PtAs2 (space group Pa-3)
functional: rSCAN
theoretical smallest direct gap: 1.083 eV

rhombohedral MnSiO3 (space group R-3), same cell size and shape as MnGeO3
functional: DFT-HSE06
remark: without LO-TO splitting
top optical phonon: 737 cm⁻¹

tetragonal HfRu2Cd (space group P4/mmm)
functional: DFT-PBEsol
remark: without LO-TO splitting
top optical phonon: 233 cm⁻¹

trigonal RbCu3SSe (space group P3m1)
functional: DFT-HSE06
lattice constant a: 5.435 Å
lattice constant c: 6.526 Å
density: 3.852 g/cm³
mean distance to the nearest neighbour: 2.420 Å

tetragonal LaPdGa2Si (space group I4mm)
functional: DFT-HSE06
bulk modulus: 95 GPa

Li3PS4 (space group P-43m)
functional: PBEsol on HSE06 bands with spin–orbit coupling
electron mobility at 300 K (mean over directions): 58.10 cm²/(V s)

orthorhombic Ta4CuPtAl4 (space group Amm2)
functional: DFT-r2SCAN
theoretical band gap: 0.00 eV

cubic MgHfCu4 (space group F-43m)
functional: DFT-PBEsol
Poisson's ratio (Hill average): 0.288
longitudinal speed of sound in a polycrystal: 4.975 km/s
transverse speed of sound in a polycrystal: 2.715 km/s
elastic Debye temperature: 374.7 K